Compound & Space group & Functional & Mean Bader atomic volume of silver [Å3] & Mean Bader atomic volume of titanium [Å3] & Mean Bader atomic volume of iodine [Å3] & Mean Bader atomic volume of oxygen [Å3] \\
\hline
Ag2TiI6O18 & R-3 & DFT-r2SCAN & 19.9 & 6.8 & 15.8 & 13.8 \\